Calculated properties

- Lu3NbO7 in Cmcm: r2SCAN+D3(BJ)-ATM lowest optical phonon at the zone centre (negative if imaginary) -88.85 cm⁻¹, mean electronic relative permittivity 4.682, long-wavelength refractive index (mean over directions) 2.164
- Sn$_3$SiGe$_4$ in Amm2, biaxially strained by +1% in the (100) plane: DFT (PBEsol) volume 27.1 Å³/atom
- ScSeF in C2/m: vdW-DF lowest optical phonon at the zone centre (negative if imaginary) 87.30 cm⁻¹
- NiPt5Fe2 in I4/mmm: PBEsol+SOC density of states within about 0.2 eV of the Fermi level 1.056 states/eV per atom, largest spin moment on one atom 3.144 μB, largest orbital moment on one atom, in size 0.076 μB
- RbLi2OCl in #123: DFT (PBEsol) volume 19.4 Å³/atom
- TaNi$_5$ in Cmmm: DFT (r2SCAN) lowest optical phonon at the zone centre (negative if imaginary) 150.5 cm⁻¹
- MgCd2Se3 in Cmc21: DFT (r2SCAN) mean electronic relative permittivity 5.466, long-wavelength refractive index (mean over directions) 2.338
- CrFeF$_6$ in R$\bar{3}$: DFT (PBEsol) (remark: not the ground state) computed band gap 0.00 eV
- Cd$_4$Sn$_2$SeTe$_5$ in P3m1: MACE-MPA-0 (machine-learned potential) shear modulus (Hill average) 16.94 GPa, Young's modulus (Hill average) 45.01 GPa, elastic constant C11 66.47 GPa, elastic constant C12 33.80 GPa, elastic constant C13 32.62 GPa, elastic constant C33 63.42 GPa
- Sn$_2$Si$_2$CGe$_3$ in Pmm2: DFT (r2SCAN) volume 21.4 Å³/atom
- Ga$_2$SbS$_4$ in I4/m, biaxially strained by +1.6% in the (001) plane: DFT (r2SCAN) lowest optical phonon at the zone centre (negative if imaginary) -42.37 cm⁻¹
- YZrZn$_4$ in F$\bar{4}$3m: PET-MAD-S 1.6 (machine-learned potential) bulk modulus 84 GPa
- InSnSb in P3m1: hybrid DFT (HSE06) elastic Debye temperature 199.2 K
- LuCo$_2$Ge$_2$ in I4/mmm, uniaxial strain ε = -1.5% along [001]: DFT (r2SCAN) mean transverse strain 0.490 %
- 4H-SiC in P63mc, at 10 GPa: GW (G0W0@HSE06) computed band gap 3.46 eV [experiment: SiC (4H, P63mc) at ambient pressure: band gap = 3.3 eV]
- RhPt$_3$ in Pmmm: HSE12s computed band gap 0.00 eV
- CoAl$_4$ in I4/mmm, +2.25% shear, axes [110] and [001]: hybrid DFT (HSE06) computed band gap 0.00 eV
- PtAu in R$\bar{3}$m: optB88-vdW density of states within about 0.2 eV of the Fermi level 0.626 states/eV per atom, mean Fermi velocity 6.152 10⁵ m/s
- In$_3$SbTe$_2$ in Immm: r2SCAN+D3(BJ)+SOC computed band gap 0.00 eV
- ScPtRhZn in I-4m2: DFT (r2SCAN) density of states within about 0.2 eV of the Fermi level 0.434 states/eV per atom, mean Fermi velocity 4.185 10⁵ m/s
- FeWF6 in Fm-3m: HLE17 magnetic moment 0.25 μB/atom
- Ag$_4$TiSe$_4$ in I$\bar{4}$2m: PET-OMAD-S+D3(BJ) (machine-learned potential) volume 22.8 Å³/atom
- Ru$_2$W$_3$CN$_4$ in P3m1: DFT (r2SCAN) formation energy 0.06 eV/atom
- potassium tetrachloroplatinate(II) (K2PtCl4) in P4/mmm, no. 123: DFT-LDA formation energy -1.53 eV/atom [experiment: formation enthalpy = -1054.4 kJ/mol (298 K)]
- Ta$_3$NbPt in Cm: PET-OMat-S (machine-learned potential) shear modulus (Hill average) 65.66 GPa, Young's modulus (Hill average) 177.8 GPa, highest zone-centre vibration of the computed cell 213.6 cm⁻¹, energy of mixing from Ta4Pt and Nb4Pt in the I4/m structure -2.041 meV/atom, Poisson's ratio (Hill average) 0.354, longitudinal speed of sound in a polycrystal 4.307 km/s
- Sr$_4$BaS$_5$ in I4/mmm: SOGGA11 formation energy -1.90 eV/atom
- MgHfO$_3$ in R$\bar{3}$: mBJ computed band gap 6.72 eV
- V3W5 in Im-3m, -1.5% biaxial strain in the (110) plane: hybrid DFT (HSE06) computed band gap 0.00 eV
- Y$_2$Fe$_2$CSi$_2$ in C2/m: PET-OMat-S (machine-learned potential) lowest optical phonon at the zone centre (negative if imaginary) 154.4 cm⁻¹
- TiPd$_2$ in I4/mmm, uniaxial strain ε = -3% along [001]: DFT (r2SCAN) (remark: without LO-TO splitting) highest zone-center phonon 220 cm-1
- HfZrV2Ge2 in I4mm: BLYP density of states within about 0.2 eV of the Fermi level 0.580 states/eV per atom
- CoPt$_4$Zn in P4/mmm: hybrid DFT (HSE06) computed band gap 0.00 eV